Calculated properties

Crystal	System	Method	Remark	E$_{B}$(Hf 4f7/2) − E$_{B}$(substrate Hf 4f7/2) [eV]	Hf 4f7/2 BE shift from the substrate line (initial-state part only) [eV]	Core-hole screening contribution to the Hf 4f7/2 BE shift relative to the substrate signal [eV]
bare m-HfO$_{2}$(001) surface	surface Hf atom (bonded to 6 O, and to C of the adsorbate; 0.8 Å below the adsorbate-free surface's top heavy atom) beside reacted AlEt3 (split into C4H10Al (on Hf and O) and C2H5 (on Hf)), coverage 0.95 × 10¹⁴ cm⁻²	r²SCAN ΔSCF on r²SCAN+rVV10 geometries	its lab check passed, but had no case like this; the surface is metastable, as it has a lower form; other products may be lower; less sure for a transition metal in a compound	0.02	0.06	-0.04